First-principles data

compound  system  theory  remark  quadrupole coupling C_Q of ¹⁷O [MHz]  field-gradient asymmetry η
InGaZnO₄ (amorphous, low density, 5.24 g/cm³)  O atom (bonded to 1 In, 1 Ga and 1 Zn at 1.81 to 2.08 Å), quenched, defect-free, sample ID 1  DFT (r2SCAN)  such values missed their lab check; a learned potential made the glass  -4.70  0.85